First-principles data

transition-state theory on optB88-vdW//r2SCAN+rVV10 predicts that the reaction AcOH → C2H3O2* + H* (AcOH = acetic acid) on AlN(0001) with 75% of the surface Al atoms bearing NH2 and 25% bearing NH3 (surface cell area 1.00 nm², p = 10 Pa) (remark: r2SCAN+rVV10 missed its lab check on sticking probabilities; the polar slab has an unscreened field) has a common logarithm of the forward reaction rate coefficient (per second, from the adsorbed state) at 250 °C of 12.4, a log10 of the reverse rate constant in s⁻¹ at 250 °C of 11.1 and a log₁₀ of the forward reaction rate per surface site (s⁻¹) at 250 °C, back reaction ignored of 4.4.
transition-state theory on ωB97M-V//r2SCAN+rVV10 gives the reaction O-H* + Hf(NMe2)4 → O-Hf(NMe2)3* + HNMe2 (Hf(NMe2)4 = tetrakis(dimethylamido)hafnium) at a full inhibitor layer of 3-hexyne (bound by hexyne + H* → C6H11*; 2.5 per nm²) on amorphous HfO2 surface bearing 6.7 OH groups per nm² (surface cell area 1.19 nm², p = 10 Pa) (remark: not checked against measurements; a surface atom is drawn up, over an unknown barrier; an unconfirmed saddle; one patch of a glass that a learned potential made; the top may be a constrained point on the way into the layer; with estimated vibrations) a common logarithm of the forward reaction rate coefficient (per second, from the adsorbed state) at 250 °C of -4.7.